Q: What does r²SCAN+rVV10 give for CuMg2InS4 (Pmn21)?
A: The magnetization M is 0.00 Bohr magnetons per atom.

Task: estimate the DFT-r2SCAN result for Ir<sub>2</sub>Nb<sub>2</sub>Pr (I4/mmm, #139) (remark: 4f moments left out).
Answer: magnetization M 0.00 Bohr magnetons per atom

Q: What does DFT-HSE06 give for B<sub>2</sub>CaO<sub>6</sub>Ti (R-3, #148)?
A: The magnetization M is 0.00 Bohr magnetons per atom.

Q: What does DFT-r2SCAN give for CdNiSm<sub>4</sub> (F-43m, #216) (remark: 4f moments left out)?
A: The magnetization M is 0.00 Bohr magnetons per atom.

Q: What does DFT-r2SCAN give for Ba<sub>24</sub>Nb<sub>15</sub>O<sub>64</sub>Te (R3m, #160) (remark: the magnetic order is undecided)?
A: The magnetization M is 0.01 Bohr magnetons per atom.

Task: estimate the DFT-r2SCAN result for C<sub>3</sub>N<sub>6</sub>Sc<sub>2</sub> (R-3c, #167).
Answer: magnetization M 0.00 Bohr magnetons per atom

Q: What does r²SCAN+rVV10 give for Pb<sub>4</sub>Sn<sub>11</sub>Te<sub>16</sub>V (Cm, #8) (remark: the magnetic order is undecided)?
A: The magnetization M is 0.09 Bohr magnetons per atom.

Task: estimate the DFT-r2SCAN result for CuPdZr (I4mm, #107).
Answer: magnetization M 0.00 Bohr magnetons per atom

Q: What does r²SCAN+rVV10 give for orthorhombic OPb?
A: The magnetization M is 0.00 Bohr magnetons per atom.

Task: estimate the r²SCAN+rVV10 result for FePd<sub>4</sub> (I4/m, #87).
Answer: magnetization M 0.92 Bohr magnetons per atom

Task: estimate the DFT-r2SCAN result for tetragonal NdPd₄As₂ (P4₂/mnm) (remark: 4f moments left out).
Answer: magnetization M 0.00 Bohr magnetons per atom

Q: What does DFT-r2SCAN give for Ca2HgN2 (I4/mmm)?
A: The magnetization M is 0.00 Bohr magnetons per atom.

Task: estimate the r²SCAN+rVV10 result for Cu<sub>2</sub>SnTe<sub>4</sub>Tl<sub>2</sub> (Fmm2, #42).
Answer: magnetization M 0.00 Bohr magnetons per atom

Q: What does r²SCAN+rVV10 give for Rb2MoO4 (Pnma)?
A: The magnetization M is 0.00 Bohr magnetons per atom.

Q: What does DFT-HSE06 give for G-type O<sub>7</sub>Pr<sub>2</sub>Si<sub>2</sub> (remark: 4f moments left out)?
A: The magnetization M is 0.00 Bohr magnetons per atom.

Q: What does DFT-r2SCAN give for CrCu<sub>48</sub>Sn<sub>15</sub> (Fmm2, #42) (remark: the magnetic order is undecided)?
A: The magnetization M is 0.00 Bohr magnetons per atom.